{"formula": "tetragonal ZrO₂", "case": "+0.75% shear strain between [001] and [110]", "xc": "HSEsol", "calculated band gap [eV]": 5.66, "measured": "unstrained ZrO2 (tetragonal, P42/nmc): band gap = 5.8 eV"}
{"formula": "intermetallic CoNi₂", "sg": "C2/m, monoclinic", "case": "-3% uniaxial strain along [010], other dimensions held", "xc": "DFT (r2SCAN)", "net magnetic moment [μB/atom]": 1.05}
{"formula": "W₂SSeTe₂", "sg": "P3m1, trigonal", "xc": "evGW0@PBEsol", "calculated smallest direct gap [eV]": 0.789}
{"formula": "palladium lead phosphide Pd₇PbP₂", "sg": "I4/mmm, tetragonal", "case": "+2.4% biaxial strain in the (001) plane", "xc": "hybrid DFT (HSE06)", "remark": "doubtful", "density of states within about 0.2 eV of the Fermi level [states/eV per atom]": 0.328}
{"formula": "α-BeI₂", "sg": "Ibam, orthorhombic", "xc": "DFT (r2SCAN)", "calculated smallest direct gap [eV]": 4.810}
{"formula": "Au3In", "sg": "Pmmn", "case": "+1.5% shear strain between [010] and [100]", "xc": "PET-MAD-S 1.6 (machine-learned potential)", "energy relative to the unstrained cell [meV/atom]": 0.320, "shear stress [GPa]": 0.350}
{"formula": "beta-MoSi2", "sg": "P6222", "case": "-1.5% uniaxial strain along [11-20]", "xc": "mTASK", "median energy of the optical transitions [eV]": 4.032}
{"formula": "intermetallic AuIn₂", "sg": "Pnma, orthorhombic", "case": "-3% biaxial strain in the (001) plane", "xc": "PET-MAD-S 1.6 (machine-learned potential)", "energy relative to the unstrained cell [meV/atom]": 9.252, "mean in-plane stress, positive in tension [GPa]": -2.327}